Relaxed structures from a DFT study of these cases:
- a 2-atom Re cluster on bare MgO(100)
- a single Re adatom on bare MgO(100)
- a 3-atom Re cluster on bare MgO(100)
- a 4-atom Re cluster on bare MgO(100)
- a 5-atom Re cluster on bare MgO(100)
- a 6-atom Re cluster on bare MgO(100)

They can include metastable forms and reference structures, such as a clean host or a free molecule. Learned potentials proposed many of the starting structures, and made any amorphous part.

A slab (Mg48O48Re6, net moment 2 μB), relaxed in PBEsol with the first 32 atoms held:
102
Lattice="11.8655 0 0 0 11.8655 0 0 0 22.7" pbc="T T F"
O 1.465 1.476 2
O 4.431 1.476 2
O 7.398 1.476 2
O 10.364 1.476 2
Mg 2.948 2.96 2.04
Mg 5.915 2.96 2.04
Mg 8.881 2.96 2.04
Mg 11.847 2.96 2.04
O 1.465 4.443 2
O 4.431 4.443 2
O 7.398 4.443 2
O 10.364 4.443 2
Mg 2.948 5.926 2.04
Mg 5.915 5.926 2.04
Mg 8.881 5.926 2.04
Mg 11.847 5.926 2.04
O 1.465 7.409 2
O 4.431 7.409 2
O 7.398 7.409 2
O 10.364 7.409 2
Mg 2.948 8.892 2.04
Mg 5.915 8.892 2.04
Mg 8.881 8.892 2.04
Mg 11.847 8.892 2.04
O 1.465 10.376 2
O 4.431 10.376 2
O 7.398 10.376 2
O 10.364 10.376 2
Mg 2.948 11.859 2.04
Mg 5.915 11.859 2.04
Mg 8.881 11.859 2.04
Mg 11.847 11.859 2.04
Mg 1.472 1.484 4.139
Mg 4.438 1.486 4.124
Mg 7.39 1.486 4.125
Mg 10.357 1.485 4.14
O 2.956 2.963 4.119
O 5.915 2.964 4.122
O 8.873 2.963 4.12
O 11.846 2.96 4.121
Mg 1.47 4.443 4.124
Mg 4.434 4.443 4.125
Mg 7.395 4.443 4.125
Mg 10.359 4.443 4.124
O 2.956 5.922 4.119
O 5.915 5.921 4.122
O 8.873 5.923 4.12
O 11.846 5.926 4.121
Mg 1.472 7.401 4.139
Mg 4.438 7.399 4.125
Mg 7.39 7.399 4.125
Mg 10.357 7.401 4.14
O 2.944 8.896 4.144
O 5.915 8.887 4.123
O 8.887 8.899 4.146
Mg 4.436 10.375 4.137
Mg 7.393 10.376 4.137
Mg 10.358 10.376 4.143
O 2.944 11.855 4.144
O 5.915 11.864 4.123
O 8.887 11.853 4.146
O 11.846 8.921 4.218
Mg 1.474 10.376 4.152
O 11.846 11.831 4.219
Mg 3.041 0.066 6.249
Mg 8.789 0.065 6.247
O 1.497 1.528 6.222
O 10.33 1.526 6.224
Mg 2.955 2.98 6.225
Mg 5.914 2.969 6.225
Mg 8.873 2.98 6.225
Mg 11.847 3.003 6.223
O 1.467 4.443 6.248
O 10.361 4.443 6.249
Mg 2.955 5.905 6.225
Mg 5.914 5.917 6.225
Mg 8.873 5.905 6.225
Mg 11.847 5.883 6.225
O 1.497 7.357 6.22
O 10.329 7.36 6.222
Mg 3.041 8.82 6.25
Mg 8.79 8.82 6.248
Mg 5.915 8.893 6.227
O 4.46 10.376 6.249
O 7.37 10.376 6.248
Mg 5.915 11.858 6.227
O 4.455 1.498 6.251
O 7.375 1.498 6.251
O 4.433 4.443 6.257
O 7.395 4.443 6.258
O 4.455 7.387 6.251
O 7.375 7.388 6.251
Mg 11.847 0.209 6.361
Mg 11.847 8.675 6.357
O 1.671 10.376 6.383
O 10.156 10.377 6.418
Re 1.203 10.372 8.343
Re 10.662 10.371 8.368
Re 0.013 0.182 9.649
Re 0.014 8.677 9.626
Re 1.25 10.357 10.813
Re 10.675 10.352 10.841

A slab (Mg48O48Re6, net moment 2 μB), relaxed in rev-vdW-DF2 with the first 32 atoms held:
102
Lattice="11.8655 0 0 0 11.8655 0 0 0 22.7" pbc="T T F"
O 1.465 1.476 2
O 4.431 1.476 2
O 7.398 1.476 2
O 10.364 1.476 2
Mg 2.948 2.96 2.04
Mg 5.915 2.96 2.04
Mg 8.881 2.96 2.04
Mg 11.847 2.96 2.04
O 1.465 4.443 2
O 4.431 4.443 2
O 7.398 4.443 2
O 10.364 4.443 2
Mg 2.948 5.926 2.04
Mg 5.915 5.926 2.04
Mg 8.881 5.926 2.04
Mg 11.847 5.926 2.04
O 1.465 7.409 2
O 4.431 7.409 2
O 7.398 7.409 2
O 10.364 7.409 2
Mg 2.948 8.892 2.04
Mg 5.915 8.892 2.04
Mg 8.881 8.892 2.04
Mg 11.847 8.892 2.04
O 1.465 10.376 2
O 4.431 10.376 2
O 7.398 10.376 2
O 10.364 10.376 2
Mg 2.948 11.859 2.04
Mg 5.915 11.859 2.04
Mg 8.881 11.859 2.04
Mg 11.847 11.859 2.04
Mg 4.438 1.486 4.141
Mg 7.391 1.486 4.141
O 2.955 2.963 4.137
O 5.915 2.964 4.139
O 8.874 2.963 4.137
O 11.847 2.96 4.138
Mg 1.469 4.443 4.141
Mg 4.434 4.443 4.142
Mg 7.395 4.443 4.143
Mg 10.36 4.443 4.141
O 2.955 5.923 4.137
O 5.915 5.922 4.14
O 8.874 5.923 4.138
O 11.847 5.926 4.138
Mg 4.438 7.4 4.141
Mg 7.391 7.399 4.142
O 5.915 8.887 4.14
O 5.915 11.864 4.14
Mg 1.471 1.484 4.157
Mg 10.358 1.484 4.157
Mg 1.471 7.401 4.157
Mg 10.358 7.401 4.157
O 2.942 8.898 4.162
O 8.887 8.898 4.162
O 11.847 8.921 4.229
Mg 1.471 10.376 4.156
Mg 4.436 10.376 4.153
Mg 7.393 10.376 4.154
Mg 10.358 10.376 4.156
O 11.847 11.83 4.229
O 2.942 11.853 4.162
O 8.887 11.853 4.162
Mg 3.032 0.062 6.278
Mg 8.797 0.062 6.279
O 1.494 1.518 6.252
O 4.452 1.496 6.28
O 7.377 1.496 6.28
O 10.335 1.518 6.253
Mg 2.955 2.978 6.263
Mg 5.914 2.968 6.263
Mg 8.874 2.978 6.264
Mg 11.847 2.996 6.261
O 1.467 4.443 6.28
O 4.433 4.443 6.287
O 7.396 4.443 6.288
O 10.362 4.443 6.28
Mg 2.955 5.908 6.263
Mg 5.914 5.918 6.263
Mg 8.874 5.908 6.264
Mg 11.847 5.889 6.261
O 1.494 7.368 6.252
O 4.452 7.39 6.28
O 7.377 7.39 6.28
O 10.335 7.368 6.253
Mg 3.032 8.824 6.278
Mg 8.797 8.824 6.279
Mg 5.914 8.893 6.266
O 4.454 10.376 6.277
O 7.375 10.376 6.277
Mg 5.914 11.858 6.266
Mg 11.847 0.183 6.386
Mg 11.848 8.703 6.386
O 1.64 10.376 6.435
O 10.188 10.376 6.436
Re 1.191 10.375 8.431
Re 10.64 10.375 8.432
Re 11.848 0.202 9.729
Re 11.849 8.68 9.726
Re 1.217 10.373 10.916
Re 10.615 10.372 10.917
